Computed values

O vacancy in the near-interface region of SiO2 on polar-face 4H-SiC, 0.9 Å into the amorphous SiO2 from interface 1, the Si face, (0001), of 4H-SiC against SiO2, total charge 0, reaction: Si-Si + H2O → Si-OH + H-Si; HSE06 hybrid DFT (remark: one path at one site in one model; the bonds that change differ from those named; an end point may not be fully relaxed; not checked against measurements); ΔE = E_final − E_initial: -0.27 eV
Ti(CH3)I3 adsorbate on Al-terminated γ-TiAl (110); rev-vdW-DF2 (remark: this method missed its lab check); formation energy w.r.t. Ti(s) + CH4(g) + HI(g) + H2(g): -5.09 eV
Σ57 (445)[1-10] symmetric tilt grain boundary in fcc Ir; RPBE (remark: not checked against measurements); work of separation: 3.20 J/m²
a-InGaZnO4 cooled at a rate of 3 × 10¹² K/s, O atom (bonded to 2 In and 1 Zn; 3.05 Å from the defect) at an O vacancy holding one H (charge +1; as H on metal; the missing O was bonded to 2 Ga and 1 Zn; nearest metals Ga at 1.7 Å, Zn at 1.8 Å, Ga at 2.1 Å, Zn at 3.6 Å and In at 3.6 Å); LAK on r2SCAN geometries (remark: such values missed their lab check; a learned potential made the glass; includes a lasting rearrangement of the glass); ¹⁷O QCC (C_Q): 5.68 MHz